With r2SCAN shifted to the HSE06 gap, we obtain for Tb2ErN3 (P-3m1) a static index of refraction (electronic only) of 3.11, an electronic contribution to the dielectric constant of 9.69, a n at 589 nm of 2.92, an optical anisotropy Δn in the long-wavelength limit of 0.004, a birefringence at 589 nm of 0.008 and an absorption threshold for vertical transitions at α = 1 μm⁻¹ of 1.25 eV. Calculations on SrCuScSe2S (Cmcm) with r2SCAN shifted to the HSE06 gap yield a static index of refraction (electronic only) of 2.66, an electronic contribution to the dielectric constant of 7.05, a n at 589 nm of 2.97, an optical anisotropy Δn in the long-wavelength limit of 0.112, a birefringence at 589 nm of 0.204 and an absorption threshold for vertical transitions at α = 1 μm⁻¹ of 2.09 eV. Calculations on Na3MgCo2O6 (C2) with r2SCAN+U shifted to the HSE06 gap yield a static index of refraction (electronic only) of 2.17, an electronic contribution to the dielectric constant of 4.69, a n at 589 nm of 2.31, an optical anisotropy Δn in the long-wavelength limit of 0.244, a birefringence at 589 nm of 0.313 and an Abbe number (νd) of 8.9. With r2SCAN shifted to the HSE06 gap, we obtain for Pr3NS3 (Pnma) a static index of refraction (electronic only) of 2.55, an electronic contribution to the dielectric constant of 6.51, a n at 589 nm of 2.75, an optical anisotropy Δn in the long-wavelength limit of 0.015, a birefringence at 589 nm of 0.013 and an absorption threshold for vertical transitions at α = 1 μm⁻¹ of 2.60 eV.